MgGaTlSe2Te2 in C2 | HSE06 | calculated band gap 1.2 eV
MgY2GeO6 in R-3, No. 148 | BLYP | calculated Eg (direct) 3.898 eV
Al4PAs2Sb in I-4, No. 82 | PBEsol | calculated band gap 1.0 eV
SrEuPt2Ge6 in Amm2 | PBEsol | mass density 8.873 g cm⁻³ | average nearest-neighbor distance 2.626 Å | a-axis length 6.301 Å | lattice parameter b 6.333 Å | unit-cell edge length c 9.994 Å | mean distance d_avg of the 17 nearest atoms from the Eu site 3.378 Å
Bi2O2S in P-3m1, +2% biaxial strain in the (0001) plane | r²SCAN | volume per atom 19 A^3/atom
YSc2InN4 in I4/mmm, No. 139 | PET-MAD-S 1.6 (machine-learned potential) | bulk elastic modulus 182 GPa
K3MgCdBiO6 in C2 | PBEsol | volume per atom 14 A^3/atom
V2MoCr in Fm-3m | HSE06 (remark: without LO-TO splitting) | highest-frequency Γ mode without LO–TO splitting 319 cm-1
La2Ru2SiGe in Imma, No. 74 | PET-OMAD-S (machine-learned potential) | bulk elastic modulus 82 GPa
MgNb2O5 in Cmcm, No. 63 | PBEsol | volume per atom 12 A^3/atom
CoIrAg in I4mm, No. 107 | LDA | net magnetic moment μ 0.3 μB/atom
MnGaSi in I4/mmm, No. 139 | BLYP | electronic density of states near the Fermi level (within about 0.2 eV) 0.690 states/eV per atom